DFT results

hexagonal niobium disilicide (P6222), one B atom captured by the Si monovacancy by PBEsol on rescaled r2SCAN geometries (remark: not checked against measurements) => common logarithm of the vacancy content per matrix atom that puts half of the B in B–vacancy complexes at 100 °C -28.4, common logarithm of the vacancy content per matrix atom that puts half of the B in B–vacancy complexes at 400 °C -16.4, common logarithm of the vacancy content per matrix atom that puts half of the B in B–vacancy complexes at 800 °C -10.8
trigonal divanadium nitride (P-31m), one B atom captured by the N monovacancy, lowest-energy N site by r2SCAN+rVV10 on rescaled r2SCAN geometries (remark: not checked against measurements; the lowest interstitial has a host atom off its site, which may take a high barrier to reach; in the undisturbed crystal it would dissolve less, bind to vacancies more strongly and perhaps move faster) => common logarithm of the vacancy content per matrix atom that puts half of the B in B–vacancy complexes at 100 °C -28.7, common logarithm of the vacancy content per matrix atom that puts half of the B in B–vacancy complexes at 400 °C -16.0, common logarithm of the vacancy content per matrix atom that puts half of the B in B–vacancy complexes at 800 °C -10.2
cubic columbium carbide (Fm-3m), one B atom captured by the C monovacancy by RPBE on rescaled r2SCAN geometries (remark: not checked against measurements) => common logarithm of the vacancy content per matrix atom that puts half of the B in B–vacancy complexes at 100 °C -39.9, common logarithm of the vacancy content per matrix atom that puts half of the B in B–vacancy complexes at 400 °C -21.9, common logarithm of the vacancy content per matrix atom that puts half of the B in B–vacancy complexes at 800 °C -13.6